r2SCAN+SOC run on In2Ti2Mg (P4/mbm) finished: m_orb(Ti) for M ∥ c = -0.030 μB, orbital moment μL of Ti for spins parallel to the a axis = -0.043 μB
r2SCAN+U run on CrHgF5 (C2/c) finished: zz component of the Hg electric-field-gradient tensor in its principal axis system = -19.1 ×10²¹ V/m², asymmetry parameter η of the Hg EFG tensor = 0.47, unsigned quadrupole coupling constant (QCC) of Hg = 178 MHz, highest pure quadrupole resonance frequency of mercury = 92.5 MHz
r2SCAN run on CaIr2Ga9 (P6/mmm) finished: unsigned quadrupole coupling constant (QCC) of Ir = 91.0 MHz, highest pure quadrupole resonance frequency of iridium = 45.5 MHz
r2SCAN with HSE06 band edges run on Al11O15N (P1), nitrogen-on-aluminum antisite (NAl), 1a (0.52, 0.24, 0.86), allowed μi giving the lowest defect ΔHf finished: E_form at the VBM (q = +2) = 5.92 eV
r2SCAN+rVV10 with HSE06 band edges run on Ba2OSe (Pmn21), oxygen self-interstitial (O_i), growth conditions giving the lowest defect formation energy (remark: further charges may be stable) finished: ΔHf (EF = E_VBM + Eg/2) = 0.67 eV
HSE06+SOC run on Mo3Bi10O24 (C2), mobile holes (h⁺) (remark: The holes are so heavy that they may hop rather than move in bands, which the calculation assumes) finished: (PF/τ)_max (300 K) = 5.5 ×10¹⁰ W/(m K² s), (PF/τ)_max (600 K) = 7.1 ×10¹⁰ W/(m K² s)
r2SCAN run on Al4AuFe3 (P4/mmm) finished: zz component of the Au electric-field-gradient tensor in its principal axis system = 9.35 ×10²¹ V/m², asymmetry parameter η of the Au EFG tensor = 0.00, unsigned quadrupole coupling constant (QCC) of Au = 124 MHz, highest pure quadrupole resonance frequency of gold = 61.9 MHz
DD-RSH-CAM run on anatase titania (I41/amd), magnesium at an interstitial site (Mg_i) (remark: further charges may be stable) finished: lower bound on the Huang–Rhys factor S for hole capture in charge state +1 = 11.4, classical energy barrier for hole capture by multiphonon emission at charge +1 = 2.48 eV